Simulation summary

## F-atom loss on electron ionization of gaseous CFClBr (products: CClBr⁺ + F + 2 e⁻)
CCSD(T)//ωB97X-D3(BJ) results
remark: not checked against measurements
thermochemical threshold energy at 0 K: 13.12 eV

## gas-phase ion-pair formation e⁻ + Se(SiMe3) → Se⁻ + SiMe3⁺ + e⁻
r2SCAN-D4//ωB97X-D3(BJ) results
remark: not checked against measurements
thermochemical threshold energy at 0 K: 7.67 eV

## the gas-phase dissociative ionization e⁻ + YMe2 → YMe⁺ + CH3 + 2 e⁻
B2GP-PLYP-D3(BJ)//ωB97X-D3(BJ) results
remark: not checked against measurements
thermochemical threshold energy at 0 K: 8.40 eV

## electron-induced dipolar dissociation of gaseous FeO(OH)₂ into FeO(OH)⁺ and OH⁻
CCSD(T)//ωB97X-D3(BJ) results
remark: not checked against measurements; some of this molecule's thresholds have a large triples correction; spin-contaminated
thermochemical threshold energy at 0 K: 10.85 eV

## gas-phase dissociative ionization e⁻ + ZnEt2(NCMe) → ZnEt(NCMe) + C2H5⁺ + 2 e⁻, NCMe: acetonitrile
B2GP-PLYP-D3(BJ)//ωB97X-D3(BJ) results
remark: not checked against measurements
thermochemical threshold energy at 0 K: 10.96 eV

## gas-phase dissociative ionization e⁻ + AlMe2(NEt2) → AlMe2⁺ + NEt2 + 2 e⁻
B2GP-PLYP-D3(BJ)//ωB97X-D3(BJ) results
remark: not checked against measurements
thermochemical threshold energy at 0 K: 10.15 eV

## gas-phase dissociative ionization e⁻ + GeH3(NEtMe) → GeH3 + NEtMe⁺ (rearranged) + 2 e⁻
B2GP-PLYP-D3(BJ)//ωB97X-D3(BJ) results
remark: not checked against measurements
thermochemical threshold energy at 0 K: 8.20 eV

## gas-phase dissociative electron attachment e⁻ + Nb(NtBu) → Nb⁻ + NtBu
B2GP-PLYP-D3(BJ)//ωB97X-D3(BJ) results
remark: not checked against measurements; an atom's spin-orbit lowering may be too small
thermochemical threshold energy at 0 K: 4.91 eV

## the gas-phase dissociative electron attachment e⁻ + ZnEt(NHMe) → ZnEt⁻ + NHMe
PBE0-D3(BJ)//ωB97X-D3(BJ) results
remark: not checked against measurements
thermochemical threshold energy at 0 K: 2.31 eV

## gas-phase ion-pair formation e⁻ + ZnMeBr → ZnMe⁺ + Br⁻ + e⁻
r2SCAN-D4//ωB97X-D3(BJ) results
remark: not checked against measurements
thermochemical threshold energy at 0 K: 8.25 eV

## the gas-phase dissociative ionization e⁻ + GeCl2(NH2)2 → GeCl(NH2)2 + Cl⁺ + 2 e⁻
ωB97M-V//ωB97X-D3(BJ) results
remark: not checked against measurements
thermochemical threshold energy at 0 K: 17.10 eV

## gas-phase ion-pair formation e⁻ + MoCp2Cl2 → MoCpCl2⁺ + Cp⁻ + e⁻
ωB97M-V//ωB97X-D3(BJ) results
remark: not checked against measurements
thermochemical threshold energy at 0 K: 8.10 eV